formula & space group & case & method & remark & result \\
\hline
Y$_{3}$PtAl$_{3}$Ge$_{2}$ & No. 189 & (10$\bar{1}$0) surface plane, 18.0 Å film & r²SCAN & - & surface energy per unit area 1.1 J m⁻² \\
Ti$_{4}$C$_{3}$Bi & No. 166 & - & r²SCAN & - & density of states within about 0.2 eV of the Fermi energy 0.675 states/eV per atom \\
Ta2Nb3VN6 & P-6m2 & Sn substituting for Nb (site 2 of 2), 1 in 12 & HSE & - & substitution energy E$_{sub}$ 6.2 eV \\
ordered ZnSe$_{0.375}$Te$_{0.625}$ & No. 8 & neutral vacancy on the Te sublattice (V$_\text{Te}$) (site 5 of 5), 32-atom cell, from the pure elements & MACE-MPA-0+D3(BJ) (machine-learned potential) & - & E$_{form}$ 3.2 eV \\
cubic BaSnO3 & Pm-3m & Gd substituting for Ba, 25% Gd & DSH & doubtful & net magnetic moment of the simulation cell (spin only) 6.25 μ_B; maximum atom-resolved spin moment 6.929 μ_B \\
wolframite-type ScNbO$_{4}$ & - & (110) surface plane, 3.7 Å film & GGA-PBEsol & - & electron affinity χ 3.7 eV \\
La$_{2}$Zn$_{3}$Ag$_{5}$ & No. 5 & - & GGA-PBEsol & - & formation energy per atom -0.2 eV/atom \\
BiIn$_{2}$SbTe$_{6}$ & No. 6 & free-standing 2D crystal, 2 layers & LDA & - & calculated band gap 0.0 eV \\
Ti2Ni3Cu3 & R32 & - & EAM (force field) & without LO-TO splitting & top zone-centre optical mode 312 cm^-1 \\
Ba$_{2}$PdAu$_{3}$Zn$_{4}$ & No. 115 & neutral Au-on-Zn antisite defect (Au$_\text{Zn}$) (site 3 of 3), 30-atom cell & GGA-PBEsol & - & density of states within about 0.4 eV of the Fermi energy 0.453 states/eV per atom \\
IrAsTe & No. 198 & - & HLE16 & - & median energy of optical excitations 2.708 eV \\
Al$_{4}$Co$_{4}$Ni$_{4}$CuAg$_{3}$ & No. 71 & - & HSE & doubtful: it relaxed to a cell whose proportions differ from the given one's by over 8% & density of states within about 0.4 eV of the Fermi energy 0.321 states/eV per atom; spin polarization ratio near the Fermi energy -5.43 %; maximum atom-resolved spin moment 1.943 μ_B; ΔH$_{mix}$ relative to AlCoNiCu (Pmmm) and AlCoNiAg (Pmmm) 4.339 meV/atom \\
RhPtPdSn & No. 47 & neutral vacancy on the Pt sublattice (V$_\text{Pt}$), 32-atom cell & HSE03 & - & density of states within about 0.4 eV of the Fermi energy 0.626 states/eV per atom \\
Pt3Se4Te2 & - & V substituting for Pt (next to 3 Se and 3 Te) in a sheet, 1 in 9 & r²SCAN & - & lattice constant a 3.782 angstrom; unit-cell edge length b 19.60 angstrom; out-of-plane distance between the outermost atoms 2.928 angstrom; mean distance between the dopant and its 6 nearest neighbours 2.647 angstrom; per-atom area change ΔA/A$_{0}$ -1.173 % \\
Ca$_{2}$MgS$_{3}$ & No. 71 & - & TASK & - & median energy of optical excitations 8.373 eV \\
Cs$_{2}$TcBr$_{6}$ & No. 225 & (110) surface plane, 14.8 Å film & r²SCAN & - & surface energy per unit area 0.1 J m⁻² \\
GdScSb & No. 129 & (001) surface plane, 8.2 Å film & PBEsol+SOC & - & surface energy per unit area 0.8 J m⁻² \\
AgCu$_{4}$Al$_{2}$ & No. 139 & - & GGA-PBEsol & - & volume 13 Å^3/atom \\
RbCo$_{3}$O$_{6}$ & No. 12 & (010) surface plane, 16.8 Å film & HSE & - & calculated band gap 0.0 eV \\
IrPtCuAl & No. 216 & neutral vacancy on the Ir sublattice (V$_\text{Ir}$), 32-atom cell & HSE & - & density of states within about 0.4 eV of the Fermi energy 0.246 states/eV per atom \\
MnPtSe$_{4}$ & No. 12 & free-standing 2D crystal, 1 layer & LDA & not the ground state & maximum atom-resolved spin moment 2.968 μ_B \\
RuB & No. 187 & (11$\bar{2}$0) surface plane, 8.5 Å film & HSE & - & density of states within about 0.2 eV of the Fermi energy 0.235 states/eV per atom \\
HfTi3Pd2 & P4mm & - & rev-vdW-DF2 & - & density of states within about 0.4 eV of the Fermi energy 0.769 states/eV per atom \\
TaS$_{2}$H & No. 160 & neutral interstitial H (H$_\text{i}$), 28-atom cell & LDA & - & calculated widest band gap in the vicinity of the Fermi level 1.484 eV; calculated HOMO-LUMO gap 0.000 eV \\